First-principles data

DFT-r2SCAN gives the 15 O atoms (those within 4 Å of the defect) at an O vacancy holding one H (charge -1; as H on metal; the missing O was bonded to 2 Ga and 1 Zn; nearest metals Ga at 1.6 Å, Zn at 1.7 Å, Ga at 1.9 Å, Ga at 2.9 Å and Zn at 3.4 Å) in amorphous In-Ga-Zn oxide (In:Ga:Zn = 1:3:2) (remark: not checked against measurements; a learned potential made the glass; it may ionize in a larger cell; metals trap two of the electrons, and in HSE06 such forms are almost never as stable as charge +1; without the cell's charged background, about 0.2 eV higher per unit of positive charge) a mean initial-state O 1s binding-energy shift (relative to the same atoms without the defect) of -0.18 eV.
DFT-r2SCAN gives the 19 O atoms (those within 4 Å of the defect) at an O vacancy with one H 3.3 Å away (charge -1; as H on metal; the missing O was bonded to 3 In; the metals nearest to the vacant site are In at 1.4 Å, In at 1.9 Å, In at 2.3 Å, In at 3.1 Å and In at 3.8 Å) in amorphous In2O3 (remark: not checked against measurements; a learned potential made the glass; metals trap two of the electrons, and in HSE06 such forms are almost never as stable as charge +1; without the cell's charged background, about 0.2 eV higher per unit of positive charge) a mean initial-state O 1s binding-energy shift (relative to the same atoms without the defect) of -0.07 eV.